transition-state theory on HSE06-D3(BJ)//r2SCAN+rVV10 (no better than guessing on published processes) predicts that the initial uptake of tricarbonyl(trimethylenemethane)ruthenium with no inhibitor on Si0.5Ge0.5(100), with OH on each dimer's Si and H on its Ge, on alternate sides of the row versus amorphous SiO2 with 4.1 OH per nm² (precursor at 10 Pa) (remark: r2SCAN+rVV10 missed its lab check on sticking probabilities; first steps on ideal surfaces, not a film's selectivity; one patch of a glass that a learned potential made; the limits are for a further step that takes 1 s or no time; the reference surface relaxed to a lower form; the slab has a lower form; this approach missed its lab check on selectivity; uptake on hydroxylated SiGe is rough) has a lower limit of log10 of the uptake rate on hydroxylated SiGe over that on SiO2 (250 °C) of -6.3, a lower limit of log10 of the uptake rate on hydroxylated SiGe over that on SiO2 (350 °C) of -6.5, a upper limit of log10 of the uptake rate on hydroxylated SiGe over that on SiO2 (250 °C) of -1.2 and a upper limit of log10 of the uptake rate on hydroxylated SiGe over that on SiO2 (350 °C) of 1.0.